compound & space group & system & theory & result \\
\hline
CSi7 (100) & I-42m & slab thickness = 12.9 Å & r2SCAN+rVV10 & electron affinity 4.77 eV \\
CaPt2B2C & I4/mmm & neutral B vacancy, 30-atom cell & revTPSS & density of electronic states g(E) within roughly 0.4 eV on either side of the Fermi level 0.217 states/eV per atom \\
BaCuSi & P-6m2 & (11-20) surface, 8.2 Å film & AM05 & work function Φ 2.33 eV \\
ordered ZrIn0.5Al0.5 (110) & P4/mmm & slab thickness = 6.5 Å & PBEsol & density of electronic states g(E) within roughly 0.2 eV on either side of the Fermi level 0.985 states/eV per atom \\
In7P2Sb5 & P1 & S_Sb defect (site 5 of 5), 1 in every 10 substituted & r²SCAN & a-axis length 4.503 Å; lattice parameter b 7.772 Å; cell parameter along the c axis 13.40 Å; mean dopant–neighbour distance over the 4 closest atoms 2.695 Å; relative variation of the volume per atom -0.984 % \\
Co4NiPd3 & P-6m2 & - & EAM (force field) & bulk modulus B_0 167 GPa \\
AlPdSr2 & R3m & - & r2SCAN+SOC & density of electronic states g(E) within roughly 0.2 eV on either side of the Fermi level 0.815 states/eV per atom; avg. Fermi velocity v_F 4.072 10⁵ m/s \\
Al4Ca2CuPd & Amm2 & Vac_Ca^× defect (next to 10 Al and 3 Pd), 32 atoms per supercell & r²SCAN & average outward relaxation of the first-neighbor shell around the defect -0.073 Å; maximum host-atom displacement 0.261 Å \\